{"formula": "AlAu8(1 0 0)", "sg": "C2/m, No. 12", "case": "film thickness 17.6 Å", "xc": "EAM (force field)", "surface energy [J/m2]": 1.16}
{"formula": "Ag3Pt", "sg": "Pm-3m, No. 221", "xc": "DFT-HSE06", "computed band gap [eV]": 0.00}
{"formula": "C3W4", "sg": "I4/mmm, No. 139", "case": "neutral carbon monovacancy (site 2 of 2), C-rich limit, 35-atom supercell", "xc": "r2SCAN+SOC", "defect formation energy [eV]": -0.61}
{"formula": "As7B3Ga4", "sg": "Cm, No. 8", "case": "neutral arsenic monovacancy (site 6 of 7), relative to the pure elements, supercell of 42 atoms", "xc": "DFT-r2SCAN", "remark": "doubtful", "defect formation energy [eV]": 2.43}
{"formula": "ZrTiVSe6", "sg": "Cm", "xc": "r2SCAN+D3(BJ)-ATM", "density of states within about 0.4 eV of the Fermi level [states/eV per atom]": 0.370, "spin polarisation near the Fermi level [%]": 59.65, "largest spin moment on one atom [μB]": 1.424}
{"formula": "O4TaZr", "sg": "P2_1/c, No. 14", "xc": "MACE-MPA-0 (machine-learned potential)", "energy of formation [eV/atom]": -3.10}
{"formula": "HfInPd2", "case": "film with its surfaces parallel to the (110) planes, ~10 Å thick", "xc": "DFT-HSE06", "density of states within about 0.2 eV of the Fermi level [states/eV per atom]": 0.406}
{"formula": "Ge7SSe2Te4", "sg": "Cm, No. 8", "case": "neutral selenium monovacancy (6-fold site), 42-atom supercell", "xc": "DFT-HSE06", "computed widest gap near the Fermi level [eV]": 0.331, "computed gap between filled and empty levels [eV]": 0.227}
{"formula": "BaP2Sb", "sg": "C2/m, No. 12", "xc": "DFT-r2SCAN", "density of states within about 0.4 eV of the Fermi level [states/eV per atom]": 0.067}
{"formula": "F6MgRb2Zn", "sg": "P4/mmm, No. 123", "case": "aluminum on the zinc site, 1-in-4 replacement", "xc": "DFT-HSE06", "computed widest gap near the Fermi level [eV]": 7.434, "computed gap between filled and empty levels [eV]": 0.000}
{"formula": "Hf2Ni4Si4Zr", "sg": "C2/m, No. 12", "case": "neutral nickel-on-silicon antisite defect (9-fold site), relative to the pure elements, supercell of 33 atoms", "xc": "r2SCAN+rVV10", "defect formation energy [eV]": 1.82}
{"formula": "Sc3AsTe3", "sg": "P21/m", "case": "(010) surface, 9.9 Å film", "xc": "DFT-HSE06", "computed smallest direct gap [eV]": 0.724}
{"formula": "TiV2Si6", "sg": "C222", "case": "(001) surface, 12.8 Å film", "xc": "DFT-r2SCAN", "surface energy [J/m2]": 2.32}
{"formula": "Au2Pd(10-11)", "sg": "R-3m, No. 166", "case": "film thickness 3.7 Å", "xc": "DFT-HSE06", "density of states within about 0.2 eV of the Fermi level [states/eV per atom]": 0.418}
{"formula": "Sn3Si3N8", "sg": "C2", "case": "neutral N vacancy (site 3 of 4), 28-atom cell, from the pure elements", "xc": "DFT-HSE06", "defect formation energy [eV]": 3.19}
{"formula": "discandium trisulfide(0 1 0)", "sg": "C2/c, No. 15", "case": "film thickness 16.3 Å", "xc": "N12", "electron affinity [eV]": 4.22}
{"formula": "Nb3TiC2Sn2", "sg": "P3m1", "xc": "r2SCAN+SOC", "density of states within about 0.4 eV of the Fermi level [states/eV per atom]": 0.505}
{"formula": "F8SrY2", "sg": "C2, No. 5", "xc": "DFT-PBEsol", "remark": "without LO-TO splitting", "top optical phonon [cm-1]": 474}
{"formula": "SnGe5Si8", "sg": "R3m", "case": "neutral Sn-on-Ge antisite (site 1 of 5), 42-atom cell, from the pure elements", "xc": "DFT-r2SCAN", "defect formation energy [eV]": 0.46}
{"formula": "Al2GaP3", "sg": "C222_1, No. 20", "xc": "mBEEF", "remark": "doubtful: it includes the strain energy of another functional's geometry", "energy of formation [eV/atom]": -0.67}
{"formula": "paraelectric PS3Sn", "case": "tellurium on the phosphorus site, 1-in-8 replacement", "xc": "DFT-r2SCAN", "net spin moment of the cell [μB]": 1, "largest spin moment on one atom [μB]": 0.331}
{"formula": "AuBa2La(1 1 0)", "sg": "P4mm, No. 99", "case": "film thickness 5.5 Å", "xc": "DFT-PBEsol", "surface energy [J/m2]": 0.49}
{"formula": "Fr4Pd2SbAs", "sg": "Amm2", "xc": "DFT-PBEsol", "density of states within about 0.4 eV of the Fermi level [states/eV per atom]": 0.629, "energy of mixing from Fr2PdAs and Fr2PdSb in the Amm2 structure [meV/atom]": 15.07}
{"formula": "Ga3LaZn", "sg": "P-1, No. 2", "case": "neutral zinc monovacancy, 30-atom supercell", "xc": "DFT-r2SCAN", "mean outward shift of the defect site's first shell of neighbours [Å]": 0.066, "largest shift of a host atom [Å]": 0.267}
{"formula": "AsLa2Pd", "sg": "Cmcm, No. 63", "case": "neutral arsenic monovacancy, relative to the pure elements, supercell of 32 atoms", "xc": "DFT-PBEsol", "defect formation energy [eV]": 3.54}
{"formula": "distrontium silicate(0 1 0)", "sg": "Fddd, No. 70", "case": "film thickness 7.6 Å", "xc": "HISS", "electron affinity [eV]": 2.21}
{"formula": "Al3CuGe2Y3", "sg": "P31m, No. 157", "case": "neutral yttrium monovacancy, relative to the pure elements, supercell of 27 atoms", "xc": "DFT-HSE06", "remark": "doubtful: it includes the strain energy of another functional's geometry", "defect formation energy [eV]": 3.29}
{"formula": "C2N5V2W5", "sg": "P3m1, No. 156", "xc": "DFT-PBEsol", "bulk modulus [GPa]": 387}
{"formula": "hexagonal diamond Si", "sg": "P63/mmc", "case": "Na substituting for Si, 1 in 36", "xc": "DFT-r2SCAN", "lattice constant a [Å]": 3.847, "lattice constant c [Å]": 6.382, "mean distance from the doped site to its 4 nearest neighbours [Å]": 2.741, "change in volume per atom [%]": 1.665}
{"formula": "AlGa3Se8Zn2", "sg": "R-3m, No. 166", "xc": "DFT-HSE06", "computed band gap [eV]": 1.47}
{"formula": "NiO6Y2Zn", "sg": "R-3, No. 148", "case": "aluminum on the zinc site, 1-in-4 replacement", "xc": "PBEsol+SOC", "computed widest gap near the Fermi level [eV]": 0.812, "computed gap between filled and empty levels [eV]": 0.000}
{"formula": "Hf4Se", "sg": "I-42d, No. 122", "xc": "MACE-MPA-0 (machine-learned potential)", "shear modulus (Hill average) [GPa]": 33.29, "Young's modulus (Hill average) [GPa]": 92.14, "elastic constant C11 [GPa]": 227.4, "elastic constant C12 [GPa]": 106.6, "elastic constant C13 [GPa]": 88.87, "elastic constant C33 [GPa]": 179.3}